DFT results

A neutral Te vacancy in monoclinic Sc4GeTe4 in C2/m, no. 12 (Wyckoff position 4i (0.4, 0, 0.6), Te-rich limit) was studied in r2SCAN+rVV10, where its defect formation enthalpy ΔH_f equals 3.1 eV.
Within r²SCAN, a neutral Ru vacancy in ThCr2Si2-type Ru2BaAs2 (μ_Ru at the Ru-rich limit) is found to have a defect formation enthalpy ΔH_f of 1.2 eV.
A neutral Zr vacancy in hexagonal Ni12Zr2P7 in P-6, no. 174 (Wyckoff position 1d (1/3, 2/3, 0.5), Zr-rich conditions) was studied in r²SCAN, where its defect formation enthalpy ΔH_f equals 3.0 eV.
A neutral Fe vacancy in MgFe2(PO4)2 in P1 (site 1a at 0.65 0.8 0.75, Fe-rich) was studied in r2SCAN+U, where its defect formation enthalpy ΔH_f equals 1.8 eV.
Within r²SCAN, a neutral Cu vacancy in BiCuO3 in Pnma (Cu-rich) is found to have a defect formation enthalpy ΔH_f of 3.7 eV.
A neutral O vacancy in In2Ti2O7 in C2/m (site 8j at 0.23 0.17 0.21, O-rich) was studied in r²SCAN, where its defect formation enthalpy ΔH_f equals 4.7 eV.
A neutral Rh vacancy in tetragonal Rh2NdP2 in P4/nmm, no. 129 (2a site (0.75, 0.25, 0), Rh-rich conditions) was studied in r²SCAN, where its defect formation enthalpy ΔH_f equals 1.6 eV.
Within r²SCAN, a neutral Ta vacancy in TaNb2O6 in P42/mnm (Ta-rich) is found to have a defect formation enthalpy ΔH_f of 3.2 eV.
Within r²SCAN, a neutral Hf vacancy in D022 HfGa3 in I4/mmm (Hf-rich) is found to have a defect formation enthalpy ΔH_f of 2.3 eV.
A neutral O vacancy in trigonal Mg3Sc9O2 in P-3m1, no. 164 (μ_O at the O-rich limit) was studied in r²SCAN, where its defect formation enthalpy ΔH_f equals 6.8 eV.
A neutral O vacancy in rhombohedral V2Nb2BaO11 in R-3m, no. 166 (6c site (0, 0, 0.34), under O-rich conditions) was studied in r²SCAN, where its defect formation enthalpy ΔH_f equals 4.6 eV.
Within r2SCAN+rVV10, a neutral Al vacancy in cubic Al3InSb4 in P-43m, no. 215 (μ_Al at the Al-rich limit) is found to have a defect formation enthalpy ΔH_f of 3.0 eV.